Calculated properties

crystal; case; method; remark; log10 of the rate per empty site in s⁻¹ for gas-phase reactant at 1 Torr crossing the barrier at 150 °C; log10 of the rate per empty site in s⁻¹ for gas-phase reactant at 1 Torr crossing the barrier at 250 °C; log10 of the rate per empty site in s⁻¹ for gas-phase reactant at 1 Torr crossing the barrier at 350 °C; base-10 logarithm of the forward rate constant in s⁻¹ at 150 °C, with the adsorbed state as the initial state; base-10 logarithm of the forward rate constant in s⁻¹ at 250 °C, with the adsorbed state as the initial state; base-10 logarithm of the forward rate constant in s⁻¹ at 350 °C, with the adsorbed state as the initial state
unmodified (10-10) surface of B4-type (wurtzite) ZnO; ligand transfer O* + CCl4 → O-CCl3* + Cl*, which hands Cl to a top Zn atom (originally bonded to 3 O), in-plane supercell area: 1.34 nm2; transition-state theory on r2SCAN+rVV10; not checked against measurements; 1.4; 1.5; 1.7; 3.4; 5.3; 6.5